According to rev-vdW-DF2, La₂Cu₂O₅ (space group Pbam, orthorhombic) has a calculated bandgap of 0.0 eV. At the optB86b-vdW level, Ti₆Ga₂N (space group Fm-3m, cubic) shows a calculated bandgap of 0.0 eV. According to DFT-r2SCAN, Ti3Sn (space group Pm-3m) (+1.6% biaxial strain in the (001) plane, other dimensions held) has a calculated bandgap of 0.0 eV. At the DFT-HSE06 level, RbCN (space group R3m, rhombohedral) shows a calculated bandgap of 6.6 eV. At the HISS level, a freestanding sheet of NpSO₅ (biaxial in-plane strain ε = +3.6%) shows a calculated bandgap of 4.0 eV. At the LAK level, Zr₅Cu₃ (space group P4/mmm, tetragonal) shows a calculated bandgap of 0.0 eV. At the r2SCAN+SOC level, NbMo2Pt2Al6 (space group Cm) shows a calculated bandgap of 0.0 eV. According to r2SCAN+D3(BJ), C₂H₆N₄Se₂ (space group P2₁/c, monoclinic) has a calculated bandgap of 1.5 eV. At the r2SCAN+rVV10 level, ordered WVS₀.₅Te₃.₅ (space group P3m1, trigonal) ((0001) biaxial strain, ε = +2%) shows a calculated bandgap of 0.0 eV. According to r2SCAN+D3(BJ), C₆Cl₄O₂ (space group P2₁/c, monoclinic) (+4.5% biaxial strain parallel to (001), zero out-of-plane strain) has a calculated bandgap of 1.7 eV. According to DFT-HSE06, ordered Cd₀.₄Hg₀.₆S₀.₄Se₀.₆ (space group Cm, monoclinic) ((100) biaxial strain, ε = -1.2%) has a calculated bandgap of 0.6 eV. According to DFT (LDA), Fe₂CoPt₃ (space group P2/m, monoclinic) has a calculated bandgap of 0.0 eV. According to PBE0, ordered Ga₀.₅Al₀.₅P₀.₆₂₅As₀.₃₇₅ (space group Pmm2, orthorhombic) (2 GPa) has a calculated bandgap of 2.7 eV. According to GFN1-xTB (tight binding), B6P5As (space group Cm) (+2.25% shear strain between [001] and [010]) has a calculated bandgap of 1.8 eV. At the TM level, Zr7TiSi8 (space group Cm) shows a calculated bandgap of 0.0 eV. According to r2SCAN+rVV10, YTa7O19 (space group P-6c2) (+1.5% biaxial strain in the (0001) plane) has a calculated bandgap of 3.7 eV. At the WC level, BiInF₆ (space group R-3, rhombohedral) shows a calculated bandgap of 4.2 eV. According to BEEF-vdW, VCuAl (space group P4/nmm, tetragonal) has a calculated bandgap of 0.0 eV. According to rVV10, C₁₄H₄Br₁₀ (space group P-1, triclinic) (1 GPa) has a calculated bandgap of 2.1 eV. According to sX-LDA, Pt₂In (space group P6₃/mmc, hexagonal) (15 GPa) has a calculated bandgap of 0.0 eV. According to DFT-HSE06, ordered In₀.₂₅Ga₀.₇₅Sb₀.₇₅As₀.₂₅ (space group R3m, rhombohedral) (uniaxial [11-20] strain of -3%, laterally clamped) has a calculated bandgap of 0.6 eV. At the B3LYP level, Li₂HSbS₄ (space group P1, triclinic) shows a calculated bandgap of 3.4 eV. At the SCAN+rVV10 level, ordered Zn₀.₅Hg₀.₅Te (space group P2₁/m, monoclinic) shows a calculated bandgap of 0.3 eV. According to MN15-L, L12 Fe₃Ga (-2.25% [111] uniaxial strain) has a calculated bandgap of 0.0 eV.